Computed values

- Ca3Rh2Si4 in C2/m: r2SCAN meta-GGA absorption of a small sphere in water (400 to 700 nm) 17 μm²/μm³, absorption of a small sphere in water (700 to 1350 nm) 7.4 μm²/μm³
- CuCdPdO4 in Imma: r2SCAN+U magnetic moment 0.00 μB per atom
- AgCuTiTe3 in C2/m: r2SCAN+rVV10 elastic constant (C11) 82.8 GPa, elastic constant (C12) 32.3 GPa, elastic constant (C13) 18.3 GPa, elastic constant (C22) 89.4 GPa, elastic constant (C23) 38.1 GPa, elastic constant (C33) 91.4 GPa
- NiIrGaAl in P4mm: r2SCAN meta-GGA electrons per atom (filled shells, Ni 3d) 8.9, band centre from the Fermi level (filled shells, Ni 3d) -2.35 eV, electrons per atom (filled shells, Ir 5d) 8.1, band centre from the Fermi level (filled shells, Ir 5d) -3.67 eV, electrons per atom (filled shells, Ga 4s) 1.0, band centre from the Fermi level (filled shells, Ga 4s) -8.34 eV
- LaPt3Au9 in C2/m: r2SCAN meta-GGA resistivity times mean free path along worst axis 29.3 ×10⁻¹⁶ Ω m²
- MnAmSbO6 in P-31c: r2SCAN+U mean Bader basin volume (Mn) 6.7 Å³, mean Bader basin volume (Am) 18.1 Å³, mean Bader basin volume (Sb) 8.9 Å³, mean Bader basin volume (O) 13.5 Å³
- TeSeO4 in Cc: r2SCAN meta-GGA elastic constant (C46) -6.4 GPa
- Zr2Ni14Si3 in R-3m: r2SCAN meta-GGA nearest neighbours (Ni–Si) 2.31 Å, nearest neighbours (Ni–Ni) 2.38 Å, nearest neighbours (Zr–Ni) 2.83 Å
- Cs2Li2TeSe in P4mm: r2SCAN+rVV10 theoretical least direct gap 2.56 eV, theoretical band gap with spin-orbit coupling 2.34 eV
- YAuGe in Imm2: r2SCAN meta-GGA formation energy -0.88 eV per atom
- Ca2InAl in Amm2: r2SCAN meta-GGA (remark: metallic, and in good metals electrons carry most of the heat) bulk over shear modulus 1.43, longitudinal sound speed 4.64 km/s, transverse sound speed 2.80 km/s, mean sound speed 3.09 km/s, Debye temperature 301 K, minimum lattice thermal conductivity 0.61 W/(m K)
- C13H11ClN2OPt in P-1: r2SCAN+rVV10 electron effective mass 4.10 electron masses
- CsKIBr in R3m: r2SCAN shifted to the HSE06 gap + SOC refractive index at 589 nm (across c) 1.71, refractive index at 589 nm (along c) 1.72
- C16H18N2O9 in P1: r2SCAN+rVV10 shear modulus 7.4 GPa, Young's modulus 19.3 GPa, Poisson ratio 0.31, density 1.60 g/cm³, hydrostatic bulk modulus 14.5 GPa, universal anisotropy index 6.3
- CeSc(BO3)2 in R-3: r2SCAN+U distance to the next valence band of its spin 2.41 eV, distance to the valence top of the other spin 2.42 eV
- MgMnGa2 in P4/mmm: r2SCAN meta-GGA reflectance (450 nm) 60 %, reflectance (550 nm) 62 %, reflectance (633 nm) 65 %, reflectance (650 nm) 65 %
- Zr3PN in Cmcm: r2SCAN meta-GGA plasma frequency 3.10 eV, rms Fermi velocity 4.23 ×10⁵ m/s, resistivity times mean free path 24.3 ×10⁻¹⁶ Ω m², lowest plasma frequency 2.13 eV, highest plasma frequency 3.54 eV, resistivity times mean free path along best axis 17.5 ×10⁻¹⁶ Ω m²
- InGaN2 in Pmc2_1: r2SCAN meta-GGA elastic constant (C11) 274 GPa, elastic constant (C12) 116 GPa, elastic constant (C13) 92.3 GPa, elastic constant (C22) 283 GPa, elastic constant (C23) 102 GPa, elastic constant (C33) 306 GPa
- CsSb(SO4)F2 in Pna21: r2SCAN meta-GGA electrons per atom (filled shells, S 3p) 1.2, band centre from the valence band top (filled shells, S 3p) -5.86 eV, electrons per atom (filled shells, O 2p) 4.9, band centre from the valence band top (filled shells, O 2p) -2.71 eV, electrons per atom (filled shells, F 2p) 5.6, band centre from the valence band top (filled shells, F 2p) -3.38 eV
- MgPd2Zn2 in C2/m: r2SCAN meta-GGA elastic constant (C44) 12.3 GPa, elastic constant (C55) 22.9 GPa, elastic constant (C66) 58.4 GPa, elastic constant (C15) 37.5 GPa, elastic constant (C25) -22.1 GPa, elastic constant (C35) -4.1 GPa
- Cr2ZnN in R3m: r2SCAN meta-GGA nearest neighbours (Cr–N) 2.01 Å, nearest neighbours (Cr–Zn) 2.71 Å
- CsCaVO4 in P2_1/m: HSE06 hybrid DFT theoretical least direct gap 5.68 eV, theoretical band gap with spin-orbit coupling 5.64 eV
- Ru2GaB in Cmcm: r2SCAN meta-GGA theoretical band gap 0.00 eV
- Rh4Zn2InSn in P4/mmm: r2SCAN meta-GGA (remark: metallic, and in good metals electrons carry most of the heat) bulk over shear modulus 2.31, longitudinal sound speed 5.22 km/s, transverse sound speed 2.73 km/s, mean sound speed 3.06 km/s, Debye temperature 370 K, minimum lattice thermal conductivity 0.98 W/(m K)